DFT results

compound  system  method  R_Mo–Br (reacting bond in reactant 1) [Å]  Mayer bond index for the Mo-Br bond that reacts in the first reactant  q_Hirshfeld(Mo) in the first reactant [e]  R_Si–N (reacting bond in reactant 2) [Å]  second-reactant Mayer bond order for the Si–N bond that undergoes reaction  q_Hirshfeld(Si) in reactant 2 [e]
gas-phase reaction MoO2Br2 + Si(NH2)4 → MoO2(NH2)Br + SiBr(NH2)3  second reactant: a molecular model of an amino group; surface modeled: silicon nitride  ωB97X-D3(BJ)  2.38  1.03  0.83  1.72  1.18  0.46